DFT results

a-SiO2 slab with 4.1 surface OH per nm², reaction [C4H10O2Si]H* + MoCl5 → [C4H10O2Si]MoCl4* + HCl at a full inhibitor layer of butyltrihydroxysilane (bound by Si(nBu)(OH)3 + H* → SiC4H11O2* + H2O; 2.8 per nm²), less one molecule per cell,, simulation cell cross-section 1.45 nm²; HSE06-D3(BJ)//r2SCAN+rVV10 (remark: not checked against measurements; one patch of a glass that a learned potential made; the separated products may be too high; the slab has a lower form); net reaction energy with reactants and products at infinite separation -0.47 eV
amorphous InGaZnO4 with 6.9 OH per nm², N atom (in C2H7InNO; bonded to 2 C and In, and to Ga of the surface) of the adsorbed product of the step O-In(NMe2)2* + H2O → O-In(NMe2)(OH)* + HNMe2 (earlier: In(NMe2)3 monomer binds at O-H and loses NMe2 as HNMe2), coverage 0.86 per nm²; r2SCAN+rVV10 (remark: one small patch, and a learned potential made the glass; the surface is metastable, as it has a lower form; the product may have lower forms); N–C bond length 1.47 Å; N–In bond length 2.23 Å; r(N_ads–Ga_surf) 2.01 Å; height along the surface normal, measured from the adsorbate-free slab's topmost heavy atom 0.7 Å